Calculated properties

Task: estimate the CCSD(T)//ωB97X-D3(BJ) result for the gas-phase dissociative ionization e⁻ + Sc(OMe)2 → Sc(OMe)⁺ + OCH3 + 2 e⁻ (remark: not checked against measurements).
Answer: Eth (thermochemical, 0 K) 11.18 eV

Task: estimate the r²SCAN-D4//ωB97X-D3(BJ) result for the gas-phase ion-pair formation e⁻ + GeCl2Br2 → GeClBr2⁺ + Cl⁻ + e⁻ (remark: not checked against measurements).
Answer: Eth (thermochemical, 0 K) 8.34 eV

Task: estimate the ωB97M-V//ωB97X-D3(BJ) result for the gas-phase EI fragmentation HNC + e⁻ → [NH]⁺ + C + 2e⁻ (parent molecule: hydrogen isocyanide) (remark: a ground state's spin is unsure).
Answer: Eth (thermochemical, 0 K) 22.57 eV

Task: estimate the PBE0-D3(BJ)//ωB97X-D3(BJ) result for the gas-phase dissociative ionization e⁻ + B(SiMe3)Cl2 → B(SiMe3)Cl⁺ + Cl + 2 e⁻ (remark: not checked against measurements).
Answer: Eth (thermochemical, 0 K) 11.42 eV

Task: estimate the CCSD(T)//ωB97X-D3(BJ) result for the gas-phase dissociative ionization e⁻ + TiCl3(SMe) → TiCl3 + SMe⁺ + 2 e⁻ (remark: not checked against measurements; some of this molecule's thresholds have a large triples correction).
Answer: Eth (thermochemical, 0 K) 12.09 eV

Q: What does ωB97M-V//ωB97X-D3(BJ) give for electron-impact ion-pair formation from gas-phase TaH₂F₂ giving TaHF₂⁺ and H⁻ (remark: not checked against measurements)?
A: The Eth (thermochemical, 0 K) is 10.44 eV.

Q: What does PBE0-D3(BJ)//ωB97X-D3(BJ) give for the electron-attachment-induced cleavage of vapor-phase MnOCl into neutral MnO and the atomic chlorine anion (remark: not checked against measurements)?
A: The Eth (thermochemical, 0 K) is 0.20 eV.

Task: estimate the CCSD(T)//ωB97X-D3(BJ) result for the electron-induced heterolytic dissociation SiH₂(OH₂) → SiH₂⁻ + H₂O⁺ in the gas phase (remark: not checked against measurements).
Answer: Eth (thermochemical, 0 K) 12.00 eV

Q: What does PBE0-D3(BJ)//ωB97X-D3(BJ) give for electron-impact ion-pair formation from gas-phase TiOF₂ giving TiOF⁺ and F⁻ (remark: not checked against measurements)?
A: The Eth (thermochemical, 0 K) is 10.86 eV.

Task: estimate the r²SCAN-D4//ωB97X-D3(BJ) result for the gas-phase dissociative ionization e⁻ + SiMe2F(NHSiMe3) → SiMe2F⁺ + NHSiMe3 + 2 e⁻ (remark: not checked against measurements).
Answer: Eth (thermochemical, 0 K) 11.67 eV

Task: estimate the B2GP-PLYP-D3(BJ)//ωB97X-D3(BJ) result for the gas-phase dissociative ionization e⁻ + Mo(CO)5(CNMe) → Mo(CO)4(CNMe) + CO⁺ + 2 e⁻ (CNMe: methyl isocyanide) (remark: not checked against measurements).
Answer: Eth (thermochemical, 0 K) 15.77 eV

Task: estimate the PBE0-D3(BJ)//ωB97X-D3(BJ) result for the electron-attachment-induced cleavage of vapor-phase GeOBr₂ into neutral GeOBr and the atomic bromine anion (remark: not checked against measurements).
Answer: Eth (thermochemical, 0 K) -0.55 eV

Q: What does r²SCAN-D4//ωB97X-D3(BJ) give for electron-impact ion-pair formation from gas-phase NHBr giving NH⁺ and Br⁻ (remark: not checked against measurements; a ground state's spin is unsure)?
A: The Eth (thermochemical, 0 K) is 12.60 eV.

Q: What does B2GP-PLYP-D3(BJ)//ωB97X-D3(BJ) give for the gas-phase dissociative electron attachment e⁻ + Hf(NHMe)(OMe)3 → Hf(OMe)3 + NHMe⁻ (remark: not checked against measurements)?
A: The Eth (thermochemical, 0 K) is 3.83 eV.

Q: What does ωB97M-V//ωB97X-D3(BJ) give for the gas-phase dissociative electron attachment e⁻ + SnMe3(SiMe3) → SnMe3⁻ + SiMe3 (remark: not checked against measurements)?
A: The Eth (thermochemical, 0 K) is 1.42 eV.

Q: What does r²SCAN-D4//ωB97X-D3(BJ) give for the gas-phase dissociative electron attachment e⁻ + RuOBr3 → RuOBr2 + Br⁻ (remark: not checked against measurements; a ground state's spin is unsure)?
A: The Eth (thermochemical, 0 K) is -1.02 eV.

Task: estimate the PBE0-D3(BJ)//ωB97X-D3(BJ) result for electron-impact ion-pair formation from gas-phase SnHF₂ giving SnF₂⁺ and H⁻ (remark: not checked against measurements).
Answer: Eth (thermochemical, 0 K) 11.19 eV

Q: What does B2GP-PLYP-D3(BJ)//ωB97X-D3(BJ) give for the gas-phase dissociative electron attachment e⁻ + PH2(SMe) → PH(SMe) + H⁻ (remark: not checked against measurements)?
A: The Eth (thermochemical, 0 K) is 2.53 eV.

Task: estimate the CCSD(T)//ωB97X-D3(BJ) result for the gas-phase ion-pair formation e⁻ + CH2NH2 → CH2=NH⁺ + H⁻ + e⁻ (parent molecule: aminomethyl radical) (remark: not checked against measurements).
Answer: Eth (thermochemical, 0 K) 10.72 eV

Q: What does CCSD(T)//ωB97X-D3(BJ) give for the gas-phase dissociative electron attachment e⁻ + As(NMe2) → As⁻ + NMe2 (remark: not checked against measurements; a ground state's spin is unsure)?
A: The Eth (thermochemical, 0 K) is 1.39 eV.

Q: What does ωB97M-V//ωB97X-D3(BJ) give for the gas-phase dissociative electron attachment e⁻ + OsBr2 → OsBr⁻ + Br (remark: not checked against measurements; includes a large, rough spin-orbit shift)?
A: The Eth (thermochemical, 0 K) is 1.78 eV.

Q: What does r²SCAN-D4//ωB97X-D3(BJ) give for the gas-phase ion-pair formation e⁻ + Ge(OH)(dmap) → Ge(dmap)⁺ + OH⁻ + e⁻ (dmap: 1-dimethylamino-2-propoxo) (remark: not checked against measurements)?
A: The Eth (thermochemical, 0 K) is 7.97 eV.

Q: What does PBE0-D3(BJ)//ωB97X-D3(BJ) give for the gas-phase dissociative ionization e⁻ + EtPO3H2 → PO(OH)2⁺ + C2H5 + 2 e⁻ (parent molecule: ethylphosphonic acid) (remark: not checked against measurements)?
A: The Eth (thermochemical, 0 K) is 11.89 eV.

Q: What does ωB97M-V//ωB97X-D3(BJ) give for the negative-ion formation pathway Se(SH) + e⁻ → SH⁻ + Se in the gas phase (remark: not checked against measurements)?
A: The Eth (thermochemical, 0 K) is 0.42 eV.

Q: What does CCSD(T)//ωB97X-D3(BJ) give for H atom elimination from AsH₂(SiH₃) upon gas-phase electron capture to leave the AsH(SiH₃)⁻ anion (remark: not checked against measurements)?
A: The Eth (thermochemical, 0 K) is 1.33 eV.

Task: estimate the ωB97M-V//ωB97X-D3(BJ) result for the gas-phase ion-pair formation e⁻ + WO(NMe2) → WO⁺ + NMe2⁻ + e⁻ (remark: not checked against measurements).
Answer: Eth (thermochemical, 0 K) 11.03 eV

Q: What does ωB97M-V//ωB97X-D3(BJ) give for the gas-phase EI fragmentation YOF + e⁻ → [YF]⁺ + O + 2e⁻ (remark: not checked against measurements)?
A: The Eth (thermochemical, 0 K) is 12.71 eV.

Task: estimate the PBE0-D3(BJ)//ωB97X-D3(BJ) result for electron-impact ion-pair formation from gas-phase BCl₂Br giving BClBr⁺ and Cl⁻ (remark: not checked against measurements).
Answer: Eth (thermochemical, 0 K) 8.79 eV

Task: estimate the r²SCAN-D4//ωB97X-D3(BJ) result for the gas-phase dissociative ionization e⁻ + ZnMe(OPh) → Zn(OPh)⁺ + CH3 + 2 e⁻ (remark: not checked against measurements; a ground state's spin is unsure).
Answer: Eth (thermochemical, 0 K) 10.54 eV

Q: What does CCSD(T)//ωB97X-D3(BJ) give for electron-impact ion-pair formation from gas-phase B(SH)₂ yielding B(SH)⁺ and SH⁻ (remark: not checked against measurements)?
A: The Eth (thermochemical, 0 K) is 10.23 eV.

Q: What does ωB97M-V//ωB97X-D3(BJ) give for dissociative electron attachment to gas-phase TaF₅(NH₃) giving TaF₄(NH₃)⁻ (a weakly bound complex of fragments) + F (remark: not checked against measurements)?
A: The Eth (thermochemical, 0 K) is 5.11 eV.

Q: What does PBE0-D3(BJ)//ωB97X-D3(BJ) give for the gas-phase dissociative ionization e⁻ + In(MeCp)Me → In(MeCp) + CH3⁺ + 2 e⁻ (remark: not checked against measurements)?
A: The Eth (thermochemical, 0 K) is 10.26 eV.